formula; symmetry; method; min. optical phonon freq. at Γ (imag. as negative) [1/cm]
AsCuMg2P; P3m1, #156; DFT-PBE; 109.7